First-principles data

perovskite-structured BaZrO₃, (001) film at +1% biaxial strain, space group Fmmm, pseudocubic axes a ≤ b / DFT-PBEsol (remark: the same calculation in r2SCAN+rVV10 missed its lab check; its symmetry isn't settled; r2SCAN+rVV10 missed a lab check of how strain shifts anatase's soft mode) / soft-mode frequency along a 102 cm-1 / soft-mode frequency along b 92 cm-1 / soft-mode frequency along c 101 cm-1 / soft-mode share of the ionic permittivity along a 0.59 / soft-mode share of the ionic permittivity along b 0.68 / soft-mode share of the ionic permittivity along c 0.55
(111)-oriented rock-salt SrO/BaO superlattice, repeat unit of 1 + 1 cation layers, cell fully relaxed in R3̄m, pseudocubic a, b, c from shortest to longest / r2SCAN+rVV10 (remark: this method missed its lab check) / soft-mode frequency along a 163 cm-1 / soft-mode frequency along b 163 cm-1 / soft-mode frequency along c 163 cm-1 / soft-mode share of the ionic permittivity along a 0.29 / soft-mode share of the ionic permittivity along b 0.29 / soft-mode share of the ionic permittivity along c 0.29
rutile TiO2 with 2 Y for Ti and 1 O vacancy in 8 formula units, lowest arrangement found, (101) film clamped to the lattice of MoO2, space group P1, the ideal rutile cell's axes / DFT-PBEsol (remark: the same calculation in r2SCAN+rVV10 missed its lab check; r2SCAN+rVV10 missed a lab check of how strain shifts anatase's soft mode; undoped rutile TiO2 comes out much too soft) / soft-mode frequency along a 246 cm-1 / soft-mode frequency along b 246 cm-1 / soft-mode frequency along c 120 cm-1 / soft-mode share of the ionic permittivity along a 0.30 / soft-mode share of the ionic permittivity along b 0.33 / soft-mode share of the ionic permittivity along c 0.26
rock-salt MgO with 4 Be for Mg in 16 formula units, one quasi-random cell, (111) film at -1% biaxial strain, space group P1, pseudocubic axes a ≤ b ≤ c / r2SCAN+rVV10 (remark: this method missed its lab check; for one orientation of the dopants; r2SCAN+rVV10 missed a lab check of how strain shifts anatase's soft mode) / soft-mode frequency along a 400 cm-1 / soft-mode frequency along b 377 cm-1 / soft-mode frequency along c 409 cm-1 / soft-mode share of the ionic permittivity along a 0.11 / soft-mode share of the ionic permittivity along b 0.08 / soft-mode share of the ionic permittivity along c 0.07
rutile TiO2 with 1 La for Ti and 1 interstitial H in 8 formula units, lowest arrangement found, stress-free, space group P1, the ideal rutile cell's axes a ≤ b / r2SCAN+rVV10 (remark: this method missed its lab check; the rutile cell is partly reconstructed; undoped rutile TiO2 comes out much too soft) / soft-mode frequency along a 232 cm-1 / soft-mode frequency along b 232 cm-1 / soft-mode frequency along c 118 cm-1 / soft-mode share of the ionic permittivity along a 0.35 / soft-mode share of the ionic permittivity along b 0.44 / soft-mode share of the ionic permittivity along c 0.20
Ti-site-substituted SrTiO₃ in the perovskite structure (6 Zr per 8 f.u.), one special quasirandom structure, stress-free, space group P21, pseudo-cubic axes ordered a ≤ b ≤ c / r2SCAN+rVV10 (remark: this method missed its lab check; the cell is polar, so this may be a frozen ferroelectric's response; omits the quantum motion that keeps real SrTiO3 non-polar) / soft-mode frequency along a 103 cm-1 / soft-mode frequency along b 187 cm-1 / soft-mode frequency along c 259 cm-1 / soft-mode share of the ionic permittivity along a 0.25 / soft-mode share of the ionic permittivity along b 0.29 / soft-mode share of the ionic permittivity along c 0.11
8-formula-unit perovskite CaTiO₃ cell containing 2 La in place of Ca and 1 vacant Ca site, lowest arrangement found, stress-free, space group Pmm2, pseudocubic axes a ≤ b ≤ c / r2SCAN+rVV10 (remark: this method missed its lab check; the perovskite cell's tilts and polarity may come from its cation order; the cell is polar, so this may be a frozen ferroelectric's response) / soft-mode frequency along a 64 cm-1 / soft-mode frequency along b 117 cm-1 / soft-mode frequency along c 84 cm-1 / soft-mode share of the ionic permittivity along a 0.61 / soft-mode share of the ionic permittivity along b 0.31 / soft-mode share of the ionic permittivity along c 0.37
rutile cell of 8 TiO₂ formula units with 2 Ti replaced with La and 2 Li inserted interstitially, lowest arrangement found, stress-free, space group Ima2, the ideal rutile cell's axes a ≤ b / r2SCAN+rVV10 (remark: this method missed its lab check; the cell is polar, so this may be a frozen ferroelectric's response; undoped rutile TiO2 comes out much too soft) / soft-mode frequency along a 62 cm-1 / soft-mode frequency along b 62 cm-1 / soft-mode frequency along c 160 cm-1 / soft-mode share of the ionic permittivity along a 0.25 / soft-mode share of the ionic permittivity along b 0.25 / soft-mode share of the ionic permittivity along c 0.18